Computed values

At the HSE06 hybrid DFT level, a (11-20) slab of Ag5Al (approx. thickness: 9 Å, orientation: {110} (parent cubic basis), substitution: Pd for outermost Ag) shows a work function of 4.6 eV.

At the HSEsol level, the triclinic Ni2SeTe2(001) surface (P-1, #2) (film 19.9 angstroms in thickness) shows a work function of 4.9 eV.